Task: estimate the HSE06 result for Lu2Te3 (lutetium(III) telluride) [Fddd].
Answer: calculated least direct gap 1.11 eV

Task: estimate the r²SCAN with independent particles and HSE06's gap, where absorption reaches 1 per μm result for NaSr2ReO6 [I4/m] (remark: by direct transitions alone, 0.26 eV above the indirect gap).
Answer: photon energy at which absorption reaches 1 per μm 3.76 eV

Task: estimate the r2SCAN result for NaMgPd2Sb2 [P-4m2].
Answer: net moment 0.00 μB/atom

Task: estimate the r2SCAN result for Cs2TlSbBr6 [Fm-3m].
Answer: hole mass in the heaviest direction 0.17 mₑ, holes' distance to the next band at their edge 2.03 eV and mean mass of the heavier carrier 0.31 mₑ